DFT results

r²SCAN gives HfZrAu (P4/mmm) an average Bader volume of Hf of 18.5 Å^3, an average Bader volume of Zr of 17.0 Å^3 and an average Bader volume of Au of 25.2 Å^3. r²SCAN gives Ag<sub>6</sub>Zn<sub>2</sub>Ga (C2/c, monoclinic) an avg. Bader charge (Ag) of -0.16 e, an avg. Bader charge (Zn) of 0.33 e and an avg. Bader charge (Ga) of 0.27 e. r²SCAN gives Y3Rh7Cu2 (R-3m) a bulk modulus B of 169 GPa. r2SCAN+rVV10 predicts that RbSrBr<sub>2</sub>Cl (Cmcm, orthorhombic) has a C11 of 37.6 GPa, a C12 of 15.8 GPa, a C13 of 12.1 GPa, a C22 of 24.6 GPa, a C23 of 18.0 GPa and a C33 of 43.7 GPa. r2SCAN+U gives Li<sub>4</sub>Cu<sub>3</sub>AcF<sub>12</sub> (Im-3, cubic) a site-projected magnetic moment of Cu of 0.55 μB. r²SCAN predicts that LuAuGe (P6<sub>3</sub>mc, hexagonal) has a number of 4s electrons per germanium atom in filled states of 1.4, a band center ε_4s − E<sub>F</sub> of occupied Ge states of -9.83 eV, a number of 4p electrons per germanium atom in filled states of 3.2 and a band center ε_4p − E<sub>F</sub> of occupied Ge states of -3.99 eV. r²SCAN gives ZnAlPS (R3m, rhombohedral) a V/N of 20 Å³/atom. r²SCAN gives TiCrAs<sub>2</sub> (P-3m1, trigonal) a V/N of 17 Å³/atom. r²SCAN predicts that La2Ni3CuAs4 (P-4m2) has an absorptive part of the interband relative permittivity at 0.5 eV of 63, an absorptive part of the interband relative permittivity at 0.75 eV of 41, an absorptive part of the interband relative permittivity at 1 eV of 26, an absorptive part of the interband relative permittivity at 1.25 eV of 14, an absorptive part of the interband relative permittivity at 1.5 eV of 13 and an absorptive part of the interband relative permittivity at 2 eV of 15. r²SCAN gives ordered BeSnAs<sub>1.5</sub>P<sub>0.5</sub> (C2, monoclinic) a bulk/shear modulus ratio of 1.45, a P-wave velocity V<sub>P</sub> of 5.25 km/s, a sound velocity v<sub>T</sub> (shear mode) of 3.15 km/s, a mean acoustic wave velocity of 3.48 km/s, a characteristic Debye temperature Θ of 372 K and a theoretical minimum κ<sub>L</sub> of 0.83 W m-1 K-1. r²SCAN predicts that Y<sub>3</sub>Pt<sub>7</sub>Cu<sub>2</sub> (R-3m, rhombohedral) has a ρλ along the worst axis of 19.4 ×10⁻¹⁶ Ω m². r2SCAN+U gives FeNbO<sub>4</sub> (Pnc2, orthorhombic) a hole effective mass along c of 1.2 mₑ, a hole effective mass along [100] of 2.5 mₑ and a m<sub>h</sub>* (∥ b) of 2.7 mₑ. r²SCAN predicts that BaMg<sub>2</sub>AgGe (I4mm, tetragonal) has a barium 5d density of states at the Fermi energy per eV per barium atom of 0.66, a silver 4d density of states at the Fermi energy per eV per silver atom of 0.030, a germanium 4s density of states at the Fermi energy per eV per germanium atom of 0.026 and a germanium 4p density of states at the Fermi energy per eV per germanium atom of 0.47. r2SCAN+rVV10 gives C<sub>16</sub>H<sub>16</sub>O<sub>4</sub>S (P-1, triclinic) a V<sub>zz</sub>(S) of 17.5 ×10²¹ V/m², an asymmetry parameter of the electric field gradient at S of 0.72, an abs(C<sub>Q</sub>) for S of 29.4 MHz and a S NQR frequency ν<sub>NQR</sub> (highest line) of 15.9 MHz. r2SCAN+U gives PbFCl-type EuBrF (P4/nmm) a ⟨μ<sub>spin</sub>(Eu)⟩ including induced moments of 6.99 μB. r²SCAN gives RbSF5 (Pnma) an electron m* (∥ a) of 1.1 mₑ, an electron effective mass along b of 1.6 mₑ and an electron effective mass along c of 2.2 mₑ.